First-principles data

Formula, Symmetry, System, Theory, Remark, Result
double perovskite Ba2ScSbO6, -, -, HSE06, -, formation energy -2.77 eV per atom
CuAuAgIn, "P42/mmc, no. 131", in the PdAuAgIn lattice, HSE06, "doubtful: a control may not isolate what it is meant to, or may not be quite as described", density of states within about 0.2 eV of the Fermi level 0.222 states/eV per atom
Rb2AcYTe3S, Pm, -, r2SCAN, -, mean distance from Te to its 6 nearest neighbours 3.422 Å; mean distance from S to its 6 nearest neighbours 3.359 Å
In5P2AsNSb, "Cm, no. 8", -, PET-OMat-S (machine-learned potential), -, bulk modulus 55 GPa